Computed values

1. Sc in place of one Si atom 0.4 Å below the Sc-terminated ScSi(010) surface, axes c < a < b: r2SCAN+rVV10 on rescaled rev-vdW-DF2 geometries (remark: the same calculation in rev-vdW-DF2 missed its lab check on pure metals; run without spin, though it may be magnetic; reference state: run without spin, though it may be magnetic) E_segr from a like site at 5.4 Å depth to this site (negative if exothermic) -0.57 eV